DFT results

[ωB97M-V/SMD//B3LYP-D4] GeH2(SiH3)-SiH3 + H2O2 reaction in water (Ge–Si bond oxidation, cluster model of SiGe), alternative to the lowest reaction path found, via single-step oxidation, 2 extra explicit waters, c(etchant) = 1 mol/L (remark: this method missed its lab check; ωB97M-V's barriers for Ge and SiGe are far above those from measured etch rates): Gibbs energy barrier at 25 °C (largest rise from the reactants or any minimum reached first) = 145.7 kJ/mol
[HSE] wurtzite ZnO (P63mc), S on O's site next to a vacancy of O, net spin 0 μB at charge +2 and 1 μB at charge +1, in a metastable form at charge +1 (remark: one charge is never the lowest (negative U); such barriers missed their lab check, and real ones can be far lower): classical capture barrier from the configuration-coordinate curves (hole capture at charge +1) = 0.11 eV
[DD-PBE0 on HSE06 geometries] wurtzite aluminum nitride, Zr_Al-Zr_Al complex, charge -1, spin 1/2, about Cs symmetry, nucleus: Zr with 5 N at 2.10 to 2.79 Å, part of the defect, 2.79 Å from the atom with the most spin: net spin on the atom (in its Voronoi cell) = 0.181 electrons
[RPBE//r²SCAN+rVV10] silicon (100) surface, initially bare with p(2×2) buckled dimers, with 6.8 × 10¹⁴ I atoms/cm² adsorbed, reaction I(g) → I(surface), periodic surface cell, 1.18 nm² in area (remark: r2SCAN+rVV10 missed its lab check on metals): mean reaction energy (from zero up to this coverage) = -2.29 eV
[r²SCAN on HSE06 geometries] antiferrodistortive strontium titanate, Pd_Ti center, charge -1, spin 1/2, about C1 symmetry, nucleus: Ti with 6 O at 1.80 to 2.06 Å, 3.91 Å from the atom with the most spin (remark: hardly checked against measurements for such a metal; some of the distortion may be the host's own; in a test radical the isotropic part was over 25% off the all-electron value): isotropic ⁴⁷Ti hyperfine coupling a = -11.9 MHz, axial ⁴⁷Ti hyperfine coupling b (A∥ = a + 2b) = -1.69 MHz
[rev-vdW-DF2] TiCpCl3 adsorbed on Al-terminated γ-TiAl(110) precovered with 3.7 CH3CH(CH2)CH3 per nm², slab area 1.37 × 10⁻¹⁴ cm² per cell (remark: the surface itself rearranges; may include a further rebuilding of the surface): longest Ti-C bond length within the adsorbate = 2.37 Å, C-C bond length within the adsorbate = 1.42 Å, Ti-Cl bond length within the adsorbate = 2.24 Å
[HISS] an O vacancy with added 2 H near the interface of amorphous SiO2 on amorphous InGaZnO4, 3.1 Å into the amorphous InGaZnO4 from interface 2 (remark: one site in one model; shallow levels aren't counted; the passivant doesn't stay bonded at the defect): stable charge with the Fermi level at the VBM of amorphous InGaZnO4 = 4 e, stable charge with the Fermi level at the CBM of amorphous InGaZnO4 = 2 e
[PBEsol ΔSCF on r²SCAN+rVV10 geometries] hydroxylated monoclinic HfO2(-111) surface (2.3 terminal OH/nm², 2.3 bridging OH/nm²), O atom (in C10H14IrO4; bonded to C and Ir, and to Hf of the surface) of the adsorbed product of the step O-H* + Ir(acac)3 → O-Ir(acac)2* + Hacac, surface coverage 0.76 nm⁻² (remark: its lab check passed, but had no case like this; the product may have lower forms): core-level O 1s binding energy (from the vacuum level of the adsorbate-free surface, calibrated to one measured line) = 537.77 eV, core-level O 1s binding-energy shift (relative to the substrate's own line) = 2.43 eV
[r²SCAN+rVV10] free-standing (001) slab of polar orthorhombic (Pca21) Hf0.5Zr0.5O2 with 7 cation layers, polar c axis, alternating Hf/Zr layers, bare surfaces named for the polarization before relaxation (remark: not checked against measurements; the film left that phase as it relaxed, and what it became depends on the search): excess energy per surface area (mean of both faces, relative to the crystal) = 1.785 J/m², vacuum level at the polarization's positive face minus that at its negative face = 0.07 eV
[DD-PBE0] interstitial Cl in amorphous In2O3 (remark: a learned potential made the glass; not checked against measurements; a lower hop is often missed; one hop doesn't show how mobile it is): standard deviation over sites of the lowest single-hop barrier (charge -1, Cl moves to another place) = 0.58 eV
[r²SCAN with half a core hole] amorphous indium zinc oxide with an atomic In:Zn ratio of 5:1, O atom (neighbours In at 2.05 Å (which has 4 O), In at 2.15 Å (5 O), In at 2.25 Å (5 O), In at 2.38 Å (6 O); 2.63 Å from the defect) at an O vacancy (charge +2; the missing O was bonded to 2 In and 2 Zn; nearest metals Zn at 2.3 Å, In at 2.4 Å, In at 2.4 Å, Zn at 2.7 Å and In at 3.8 Å) (remark: such values missed their lab check; a learned potential made the glass): shift of the onset of the O K-edge absorption (relative to the same atom without the defect) = -0.42 eV, shift of the centroid of the O K-edge absorption (relative to the same atom without the defect) = -0.32 eV
[HSE06 on r²SCAN+rVV10 geometries] Ti-substituted Hf0.75Zr0.25O2 with the tetragonal P42/nmc structure and an Ti cation fraction of 6.25%, cell and ions relaxed to zero stress, single Hf23Zr7Ti2O64 SQS cell (remark: not checked against measurements): highest filled level relative to the polar Pca21 phase's (aligned at the anions) = -0.14 eV, lowest empty level relative to the polar Pca21 phase's (aligned at the anions) = 0.40 eV
[r²SCAN with HSE06 band edges + a polaron self-interaction correction] Dy2O3 (Ia-3), Au on Dy's site, on the 24d site with 6 O neighbours at a mean 2.28 Å (remark: spin-orbit coupling matters here, and is left out; less sure for a partly filled d or f shell; may be too deep; a charge may not be stable; the host's gap may be too narrow): transition level above valence band (+1/0) = 1.38 eV, transition level below conduction band (+1/0) = 4.07 eV
[r²SCAN on HSE06 geometries] alpha-alumina, V_Al-Zn_Al complex, charge -1, spin 3/2, about C1 symmetry, nucleus: Al with 6 O at 1.82 to 2.00 Å, 3.71 Å from the atom with the most spin, mean of 2 alike (remark: the ground state is unsure; the isotropic part lacks core polarization): isotropic ²⁷Al hyperfine coupling a = -7.08 MHz, axial ²⁷Al hyperfine coupling b (A∥ = a + 2b) = 0.40 MHz
[HSE] interstitial oxygen near the interface between amorphous HfO2 and the underlying amorphous In3GaZn2O8, 4.3 Å deep in a-In3GaZn2O8 from interface 2, coordination 2 In + 2 Zn (q = +2), 3 In + 1 Zn (q = -2) (remark: one site in one model): net spin moment (charge state -1) = 1 μB, length of the O atom's shortest bond, to In (charge state -1) = 2.087 Å, intrinsic atomic orbital (IAO) charge of the O atom (charge state -1) = -0.88 e, largest Hirshfeld spin of one atom, on O (charge state -1) = 0.70 μB
[rev-vdW-DF2] SiHCl2* on Si-terminated RhSi(011) (MnP prototype, b < a < c) at a preadsorbed Si coverage of 12.6 nm⁻², slab area 1.58 × 10⁻¹⁴ cm² per cell (remark: this method missed its lab check on clean surfaces; an adsorbed state may be short-lived; the search may have missed a lower arrangement of the layer): change in adsorption energy from the clean surface (positive if weaker) = 0.63 eV
[PW6B95-D3(BJ)//ωB97X-D3(BJ)] the gas-phase ligand exchange Sc(N(CH3)2)3 + Si2H6 → ScH(N(CH3)2)2 + CH3N(CH3)SiH2SiH3 (remark: not checked against measurements): reaction enthalpy at 298 K = 60.4 kJ/mol
[B3LYP-D4/C-PCM] the second transition state in the aqueous cleavage of the Si-Si bond of SiF3-Si(SiH3)2GeH3 (a cluster model of SiGe) by water, 3 further explicit waters, in pure water, associative path; at this point: Si-Si breaks and 2 H transfers: Si-Si distance (bond to the leaving group) = 3.249 Å, magnitude of the imaginary frequency = 111 cm-1
[r²SCAN] amorphous indium zinc oxide with an atomic In:Zn ratio of 2:1, O atom (bonded to 4 In; 2.75 Å from the defect) at an O vacancy holding one H (charge +1; as H on metal; the missing O was bonded to 4 In; nearest metals In at 1.9 Å, In at 2.1 Å, In at 2.4 Å, In at 2.6 Å and In at 3.3 Å) (remark: such values missed their lab check; a learned potential made the glass): quadrupole coupling C_Q of ¹⁷O = -2.22 MHz, field-gradient asymmetry η = 0.76
[RPBE on r²SCAN geometries] nickel monosilicide (Pnma), Sb_Si center, element-rich limits at μi = μi(pure element) or where a vacancy formation energy reaches zero, other compounds neglected (remark: not checked against measurements): solution energy (Ni-rich, Sb from bulk Sb) = 0.66 eV, solution energy (Si-rich, Sb from bulk Sb) = 1.59 eV
[RPBE//r²SCAN+rVV10] (100)-oriented Si0.5Ge0.5 with a 2×1 surface whose dimer atoms each carry one H, etch step H2O2(g) → H2O (near the surface, with no covalent bond to it) + O (on the site's neighbour Si and a further Si), with the surface's Si-Si parted (the first reaction of H2O2 near the Ge-Si back bond of (*Ge)(*Si)(*SiH)GeH), near the site: one Si that starts bonded to Si at 2.34, Si at 2.36, Si at 2.39 and Ge at 2.40 Å, 1.22 nm² cell (remark: r2SCAN+rVV10 missed its lab check on barriers; another bond may react more easily; one random arrangement of the alloy): activation barrier (from the adsorbed state) = 0.83 eV, transition-state energy (relative to the separated reactants) = 0.98 eV, reverse barrier = 4.89 eV, overall barrier (largest rise from any state to a later one) = 0.98 eV
[GGA-PBEsol] adsorbed W monomer on Ti(0001) stretched biaxially by 3% (remark: functionals disagree on its spin): energy change on exchange with a surface atom = -1.399 eV
[RPBE on r²SCAN geometries] AlAs (F-43m), recoiling As atom, bonded to 4 Al, 144-atom cell at 0 K, kicked along [-0.2 -1 -0.57], 29° from pointing at a bonded neighbour, on a line that passes 1.2 Å from the Al atom 2.1 Å ahead, one trajectory after a recoil of 29.7 eV (remark: not checked against measurements): potential energy over the perfect crystal's (at the trajectory's highest frame) = 21.62 eV
[rev-vdW-DF2] OH-terminated α-cristobalite SiO2(101) with 4.9 single Si-OH groups per nm², band of the O-H stretch of hydrogen-bonded OH2 bonded to Mg (one mode per cell) at the reacting site before the step Mg-O-H* + HfCl4 → Mg-O-HfCl3* + HCl (earlier: MgCp2 binds at O-H and loses Cp as CpH, then H2O replaces the grafted group's Cp with OH, releasing CpH), computational cell 1.6 nm² in area (remark: other bonds also changed, which the equation doesn't show): mean length of the stretching bonds = 1.004 Å
[ωB97X-D3(BJ)] transition state of the gas-phase ligand exchange PtH(CH3)2Cp + BH3 → PtH2(CH3)Cp + BH2CH3, on the singlet potential energy surface: Pt-C distance (breaking bond) = 2.07 Å, Pt-C Mayer bond order (breaking bond) = 0.78, B-H distance (breaking bond) = 1.22 Å, B-H Mayer bond order (breaking bond) = 0.84, Pt-H distance (forming bond) = 2.10 Å, Pt-H Mayer bond order (forming bond) = 0.10
[ωB97M-V//ωB97X-D3(BJ)] gas-phase ion-pair formation e⁻ + Ru(CO)4(py) → Ru(CO)3(py)⁻ + CO⁺ + e⁻, py: pyridine (remark: not checked against measurements): thermochemical threshold energy at 0 K = 14.46 eV
[rev-vdW-DF2//r²SCAN+rVV10] initially bare Ag(100), after adsorbing 18.1 F per nm², 1.33 nm² cell (remark: a rebuilt layer, which a real surface needn't reach; r2SCAN+rVV10 missed its lab check on level shifts): work function = 6.39 eV, change in work function from the unmodified surface = 1.87 eV
[r²SCAN] amorphous indium zinc oxide with an atomic In:Zn ratio of 1:3, In atom (with a share of the trapped electrons; neighbours O at 2.14, 2.20, 2.21 and 2.38 Å; nearest metal Zn at 2.81 Å; 1.89 Å from the defect) at an O vacancy with one H 2.2 Å away (charge -1; as H on metal; the missing O was bonded to 1 In and 3 Zn; the metals nearest to the vacant site are Zn at 1.6 Å, In at 1.9 Å, Zn at 2.1 Å, Zn at 2.2 Å and Zn at 3.2 Å) (remark: not checked against measurements; a learned potential made the glass; the structure isn't a minimum in HSE06; it may ionize in a larger cell; metals trap two of the electrons, and in HSE06 such forms are almost never as stable as charge +1; without the cell's charged background, about 0.2 eV higher per unit of positive charge; with the core hole its sign may differ): initial-state In 1s binding-energy shift (relative to its element's mean in the defect-free film) = 0.21 eV, initial-state In 1s binding-energy shift (relative to the same atom without the defect) = 0.10 eV
[rev-vdW-DF2//r²SCAN+rVV10] otherwise clean InN(10-10), reaction Mg(C5H5)2(g) + NH2* → NH(MgC5H5)* + C5H6(g) (exchange with a surface group; the two bonds swap partners) at a surface In atom, a neighbouring N bears H, 1.61 nm² cell (remark: not checked against measurements; a higher saddle may lie on the way; a lower path may exist; the saddle covers only a later part of the step; the saddle covers only part of the step; the surface rearranged as it relaxed): reverse barrier (from the adsorbed products) = 1.21 eV
[r²SCAN ΔSCF on r²SCAN+rVV10 geometries] bare Mo(110), surface Mo atom (bonded to 10 Mo, and to 2 C of the adsorbate; 0.1 Å above the adsorbate-free surface's top heavy atom; one of 2 alike) beside intact adsorbed Ru(EtCp)2, coverage 0.89 per nm² (remark: its lab check passed, but had no case like this; partly dissociated, with a bond stretched by over 18%): core-level Mo 3d5/2 binding energy (from the Fermi level, calibrated to one measured line) = 227.70 eV, core-level Mo 3d5/2 binding-energy shift (relative to the substrate's own line) = -0.19 eV, initial-state part of the Mo 3d5/2 shift (relative to the substrate's own line) = -0.10 eV, final-state (screening) part of the Mo 3d5/2 shift (relative to the substrate's own line) = -0.09 eV
[rev-vdW-DF2//r²SCAN+rVV10] Ge(110) surface with all other surface sites capped by H, reaction F* + H* → HF(g) (recombinative desorption) at two top atoms that face each other across a trough (Ge-F and Ge-H), slab model with a 1.36 nm² lateral cell (remark: not checked against measurements): reaction energy (to the separated products) = 1.85 eV, reaction energy (to the adsorbed products, before desorption) = 1.64 eV, desorption energy of the gaseous product = 0.22 eV
[r²SCAN+rVV10 on rescaled rev-vdW-DF2 geometries] inward diffusion of N at the stepped Ir(211) surface, the most weakly bound atom of an adsorbed layer of 5.5 N atoms/nm² (4 per cell), with the others left on the surface, from its most stable site up to 2.15 Å deep to that 2.15 to 4.3 Å deep (remark: not checked against measurements): overall barrier (without zero-point energy) = 2.63 eV